{"formula": "bare W(110) versus amorphous Si3N4 with 4.3 NH2 and 4.3 NH per nm²", "case": "initial uptake of WCl5 after the inhibitor bis(dimethylamino)dimethylsilane (100 Pa; a layer with a one-molecule gap in each cell wherever it stays), precursor at 10 Pa", "xc": "transition-state theory on optB88-vdW//r2SCAN+rVV10 (no better than guessing on published processes)", "remark": "r2SCAN+rVV10 missed its lab check on sticking probabilities; first steps on ideal surfaces, not a film's selectivity; one patch of a glass that a learned potential made; the slab has a lower form; this approach missed its lab check on selectivity; uptake on W(110) may be too high", "lg of the substrate-to-substrate uptake rate ratio, W(110) divided by Si3N4, T = 250 °C": 0.0, "lg of the substrate-to-substrate uptake rate ratio, W(110) divided by Si3N4, T = 400 °C": 0.0, "lg of the substrate-to-substrate uptake rate ratio, W(110) divided by Si3N4, T = 550 °C": 0.0}